crystal & system & theory & remark & isotropic ¹³C hyperfine coupling constant [MHz] & b(¹³C) (where A∥ = a + 2b) [MHz] \\
\hline
4H-silicon carbide & platinum atom occupying a silicon lattice site, 4H polytype, charge -2, spin 1, on the hexagonal site of Si, about C3v symmetry, nucleus: C with 4 Si at 1.86 to 1.90 Å, 4.78 Å from the atom with the most spin, mean of 3 alike & r2SCAN on HSE06 geometries & the ground state is unsure; in a test radical the isotropic part was over 25% off the all-electron value & 2.06 & 0.29 \\